First-principles data

Crystal	Case	Functional	Remark	Hf 4f7/2 BE shift from the substrate signal [eV]	Initial-state component of the Hf 4f7/2 binding energy shift with respect to the substrate line [eV]	Relaxation contribution to the Hf 4f7/2 chemical shift with respect to the substrate peak [eV]
HfO2 (amorphous, 6.7 surface OH per nm²)	surface Hf atom (bonded to 6 O, and to F of the adsorbate; 3.3 Å below the adsorbate-free surface's top heavy atom) beside intact adsorbed BF3, θ = 0.84 nm⁻²	r2SCAN ΔSCF on r2SCAN+rVV10 geometries	its lab check passed, but had no case like this; one small patch, and a learned potential made the glass; a bond of the surface opens; less sure for a transition metal in a compound	0.41	0.30	0.11